r2SCAN+rVV10 on rev-vdW-DF2 geometries gives an ordered monolayer of the phosphonic acid C4H11O3P (R-PO(OH)2 → RPO3* + H2, R = butyl) on bare Pt(111) (3.75 molecules per nm², 1 per cell) (remark: this kind of calculation missed its lab check; such changes were mostly too negative) a ΔWF upon coating of -1.33 eV. r2SCAN+rVV10 on rev-vdW-DF2 geometries predicts that an ordered monolayer of the phosphonic acid C11H26NO3P (R-PO(OH)2 → RPO3H* + ½ H2, R = 11-aminoundecyl) on pristine (111) facet of Ir (1-molecule cell, 5.24 molecules/nm²) (remark: this kind of calculation missed its lab check; such changes were mostly too negative) has a ΔWF upon coating of -3.02 eV. r2SCAN+rVV10 on rev-vdW-DF2 geometries gives an ordered monolayer of the thiol C6HF5S (R-SH → RS* + ½ H2, R = pentafluorophenyl) on pristine (111) facet of Ag (2-molecule cell, 3.47 molecules/nm²) (remark: this kind of calculation missed its lab check; without the metal adatoms that real thiolates bind; such changes were mostly too negative) a ΔWF upon coating of 0.97 eV. rev-vdW-DF2 gives an ordered monolayer of the phosphonic acid C7H9O3P (R-PO(OH)2 → RPO3H* + H*, R = benzyl, H* on a surface anion) on adsorbate-free rutile-type TiO2(110) (1-molecule cell, 2.61 molecules/nm²) (remark: this kind of calculation missed its lab check; sensitive to the slab's thickness; such changes were mostly too negative) a Φ_coated − Φ_uncoated (step in E_vac at zero band bending) of -1.23 eV. rev-vdW-DF2 predicts that an ordered monolayer of the phosphonic acid C7H9O3P (R-PO(OH)2 → RPO3H* + ½ H2, R = benzyl) on bare W(110) (3.54 molecules per nm², 1 per cell) (remark: this kind of calculation missed its lab check; such changes were mostly too negative) has a ΔWF upon coating of -2.55 eV. optB88-vdW on rev-vdW-DF2 geometries gives an ordered monolayer of the carboxylic acid C12H22O2 (R-COOH → RCOO* + ½ H2, R = undec-10-enyl) on bare RuAl(110) surface (2-molecule cell, 5.32 molecules/nm²) (remark: this kind of calculation missed its lab check; r2SCAN+rVV10's magnetism here may be an artefact; such changes were mostly too negative; noisy by about 0.05 eV) a ΔWF upon coating of -1.15 eV. rev-vdW-DF2 predicts that an ordered monolayer of the sulfonic acid C8H18O3S (R-SO3H → RSO3* + H*, R = octyl, H* on a surface anion) on adsorbate-free rutile-type SnO2(110) (2-molecule cell, 3.11 molecules/nm²) (remark: this kind of calculation missed its lab check; sensitive to the slab's thickness; such changes were mostly too negative) has a Φ_coated − Φ_uncoated (step in E_vac at zero band bending) of -1.28 eV. r2SCAN+rVV10 on rev-vdW-DF2 geometries gives an ordered monolayer of the carboxylic acid C11H5F17O2 (R-COOH → RCOO* + ½ H2, R = 1H,1H,2H,2H-perfluorodecyl) on pristine (0001) facet of Co (1-molecule cell, 3.17 molecules/nm²) (remark: this kind of calculation missed its lab check; such changes were mostly too negative) a ΔWF upon coating of 0.42 eV. BEEF-vdW on rev-vdW-DF2 geometries gives an ordered monolayer of the alcohol C4H10O (R-OH → RO* + H*, R = butyl, H* on a surface anion) on bare tetragonal SrTiO3(001), TiO2-ended (3-molecule cell, 4.95 molecules/nm²) (remark: this kind of calculation missed its lab check; such changes were mostly too negative; protons moved, so the layer isn't quite the equation's product) a Φ_coated − Φ_uncoated (step in E_vac at zero band bending) of -1.22 eV. rev-vdW-DF2 gives an ordered monolayer of the carboxylic acid C12H24O2 (R-COOH → RCOO* + H*, R = undecyl, H* on a surface anion) on bare GaN(10-10) surface (2-molecule cell, 2.43 molecules/nm²) (remark: this kind of calculation missed its lab check; such changes were mostly too negative) a Φ_coated − Φ_uncoated (step in E_vac at zero band bending) of -1.06 eV. rev-vdW-DF2 predicts that an ordered monolayer of the thiol C6H5F9S (R-SH → RS* + ½ H2, R = 1H,1H,2H,2H-perfluorohexyl) on bare TiN(100) (3.74 molecules per nm², 2 per cell) (remark: this kind of calculation missed its lab check; such changes were mostly too negative) has a ΔWF upon coating of 2.50 eV. optB88-vdW on rev-vdW-DF2 geometries gives an ordered monolayer of the sulfonic acid C10H5F17O3S (R-SO3H → RSO3* + ½ H2, R = 1H,1H,2H,2H-perfluorodecyl) on pristine (111) facet of Au (1-molecule cell, 2.75 molecules/nm²) (remark: this kind of calculation missed its lab check; such changes were mostly too negative; noisy by about 0.05 eV; without the herringbone reconstruction) a ΔWF upon coating of 0.72 eV. r2SCAN+rVV10 on rev-vdW-DF2 geometries predicts that an ordered monolayer of the thiol C12H23F3S (R-SH → RS* + ½ H2, R = 12,12,12-trifluorododecyl) on bare Rh(111) (4.6 molecules per nm², 2 per cell) (remark: this kind of calculation missed its lab check; such changes were mostly too negative) has a ΔWF upon coating of 0.23 eV. BEEF-vdW on rev-vdW-DF2 geometries predicts that an ordered monolayer of the amine C6H7N (R-NH2 → RNH2*, R = phenyl) on bare Cu(100) (4.51 molecules per nm², 2 per cell) (remark: this kind of calculation missed its lab check; such changes were mostly too negative; not every molecule is bonded to the surface) has a ΔWF upon coating of -1.22 eV. rev-vdW-DF2 predicts that an ordered monolayer of the phosphonic acid C11H25O3P (R-PO(OH)2 → RPO3H* + ½ H2, R = undecyl) on bare Ni(111) (3.21 molecules per nm², 1 per cell) (remark: this kind of calculation missed its lab check; such changes were mostly too negative) has a ΔWF upon coating of -1.19 eV. r2SCAN+rVV10 on rev-vdW-DF2 geometries gives an ordered monolayer of the carboxylic acid C13H26O2 (R-COOH → RCOO* + ½ H2, R = dodecyl) on bare Al(111) (3.63 molecules per nm², 1 per cell) (remark: this kind of calculation missed its lab check; such changes were mostly too negative; a thicker slab binds a little more weakly) a ΔWF upon coating of -1.62 eV. rev-vdW-DF2 predicts that an ordered monolayer of the carboxylic acid C12H25NO2 (R-COOH → RCOO* + H*, R = 11-aminoundecyl, H* on a surface anion) on bare Cu2O(111) (3.23 molecules per nm², 1 per cell) (remark: this kind of calculation missed its lab check; such changes were mostly too negative; a non-stoichiometric surface may be more stable; protons moved, so the layer isn't quite the equation's product; includes a rearrangement of the surface) has a Φ_coated − Φ_uncoated (step in E_vac at zero band bending) of -2.15 eV. rev-vdW-DF2 predicts that an ordered monolayer of the carboxylic acid C9H18O2 (R-COOH → RCOO* + ½ H2, R = octyl) on bare β-Mo2N(001) (3.69 molecules per nm², 2 per cell) (remark: this kind of calculation missed its lab check; r2SCAN+rVV10's magnetism here may be an artefact; such changes were mostly too negative) has a ΔWF upon coating of -0.90 eV. rev-vdW-DF2 gives an ordered monolayer of the carboxylic acid C9H18O2 (R-COOH → RCOO* + H*, R = octyl, H* on a surface anion) on bare ZnO(10-10) in the wurtzite structure (3-molecule cell, 4.47 molecules/nm²) (remark: this kind of calculation missed its lab check; such changes were mostly too negative) a Φ_coated − Φ_uncoated (step in E_vac at zero band bending) of -0.68 eV. r2SCAN+rVV10 on rev-vdW-DF2 geometries predicts that an ordered monolayer of the amine C10H6F17N (R-NH2 → RNH2*, R = 1H,1H,2H,2H-perfluorodecyl) on bare AlN(10-10) surface (1-molecule cell, 2.16 molecules/nm²) (remark: this kind of calculation missed its lab check; such changes were mostly too negative; protons moved, so the layer isn't quite the equation's product) has a Φ_coated − Φ_uncoated (step in E_vac at zero band bending) of -0.86 eV.